Calculated properties

| Crystal | Case | Functional | Remark | Result |
|---|---|---|---|---|
| B + Cs system (two neutral atoms in free space) | lowest state found, E(AB) − E(A) − E(B) | scalar-relativistic MP2 | not checked against measurements | E_int at R = 1.2 Å 30.67 eV; E_int at R = 1.3 Å 20.51 eV; E_int at R = 1.4 Å 13.77 eV; E_int at R = 1.5 Å 9.295 eV; E_int at R = 1.6 Å 6.301 eV; E_int at R = 1.8 Å 2.813 eV |
| Ne + Sr system (two neutral atoms in free space) | lowest state found, E(AB) − E(A) − E(B) | scalar-relativistic CCSD(T) | not checked against measurements | E_int at R = 1.8 Å 3.309 eV; E_int at R = 2 Å 1.569 eV; E_int at R = 2.2 Å 0.813 eV; E_int at R = 2.4 Å 0.480 eV; E_int at R = 2.6 Å 0.320 eV; E_int at R = 2.8 Å 0.228 eV |
| an isolated pair of neutral Na and V atoms | lowest electronic state found, relative to the separate atoms | scalar-relativistic r2SCAN | not checked against measurements | E_int at R = 0.15 Å 8953.5 eV; E_int at R = 0.2 Å 5116.7 eV; E_int at R = 0.25 Å 3200.0 eV; E_int at R = 0.3 Å 2158.9 eV; E_int at R = 0.35 Å 1533.4 eV; E_int at R = 0.4 Å 1080.6 eV |
| Cr + Ru system (two neutral atoms in free space) | lowest state found, E(AB) − E(A) − E(B) | scalar-relativistic PBE0 | not checked against measurements | E_int at R = 1.2 Å 32.80 eV; E_int at R = 1.3 Å 17.47 eV; E_int at R = 1.4 Å 8.548 eV; E_int at R = 1.5 Å 3.583 eV; E_int at R = 1.6 Å 1.001 eV; E_int at R = 1.8 Å -0.629 eV |
| K + Ge system (two neutral atoms in free space) | lowest state found, E(AB) − E(A) − E(B) | scalar-relativistic ωB97M-V | not checked against measurements | E_int at R = 1.1 Å 70.92 eV; E_int at R = 1.2 Å 47.62 eV; E_int at R = 1.3 Å 32.13 eV; E_int at R = 1.4 Å 21.88 eV; E_int at R = 1.5 Å 15.07 eV; E_int at R = 1.6 Å 10.48 eV |
| Al + S system (two neutral atoms in free space) | lowest state found, E(AB) − E(A) − E(B) | scalar-relativistic ωB97M-V | not checked against measurements | E_int at R = 0.125 Å 10567.1 eV; E_int at R = 0.15 Å 7758.4 eV; E_int at R = 0.2 Å 4523.9 eV; E_int at R = 0.25 Å 2842.2 eV; E_int at R = 0.3 Å 1907.1 eV; E_int at R = 0.35 Å 1357.3 eV |
| F + Ti system (two neutral atoms in free space) | lowest state found, E(AB) − E(A) − E(B) | scalar-relativistic r2SCAN | not checked against measurements | E_int at R = 0.125 Å 9887.5 eV; E_int at R = 0.15 Å 7222.7 eV; E_int at R = 0.2 Å 4165.8 eV; E_int at R = 0.25 Å 2592.2 eV; E_int at R = 0.3 Å 1722.1 eV; E_int at R = 0.35 Å 1209.6 eV |
| Ca + Mo system (two neutral atoms in free space) | lowest state found, E(AB) − E(A) − E(B) | scalar-relativistic MP2 | not checked against measurements | E_int at R = 1.4 Å 20.57 eV; E_int at R = 1.5 Å 12.91 eV; E_int at R = 1.6 Å 8.162 eV; E_int at R = 2.4 Å 0.853 eV; E_int at R = 2.6 Å 0.176 eV; E_int at R = 2.8 Å -0.197 eV |
| an isolated pair of neutral Fe and Ga atoms | lowest electronic state found, relative to the separate atoms | scalar-relativistic MP2 | not checked against measurements; far from CCSD(T), as second order isn't enough | E_int at R = 1.3 Å 21.44 eV; E_int at R = 1.4 Å 13.12 eV |
| Si + Ti system (two neutral atoms in free space) | lowest state found, E(AB) − E(A) − E(B) | scalar-relativistic CCSD(T) | not checked against measurements | E_int at R = 0.15 Å 10704.7 eV; E_int at R = 0.2 Å 6124.4 eV; E_int at R = 0.25 Å 3880.9 eV; E_int at R = 0.3 Å 2664.4 eV; E_int at R = 0.35 Å 1829.0 eV; E_int at R = 0.4 Å 1280.3 eV |
| Ge + Nb system (two neutral atoms in free space) | lowest state found, E(AB) − E(A) − E(B) | scalar-relativistic CCSD(T) | not checked against measurements | E_int at R = 0.9 Å 232.5 eV; E_int at R = 1 Å 150.0 eV; E_int at R = 1.1 Å 97.41 eV; E_int at R = 1.2 Å 63.02 eV; E_int at R = 1.3 Å 40.40 eV; E_int at R = 1.4 Å 25.53 eV |
| an isolated pair of neutral K and W atoms | lowest electronic state found, relative to the separate atoms | scalar-relativistic ωB97M-V | not checked against measurements; lacks spin-orbit coupling, which matters here | E_int at R = 1.6 Å 12.74 eV; E_int at R = 1.8 Å 5.811 eV; E_int at R = 2 Å 2.528 eV; E_int at R = 2.2 Å 0.827 eV; E_int at R = 2.4 Å -0.182 eV; E_int at R = 2.6 Å -0.795 eV |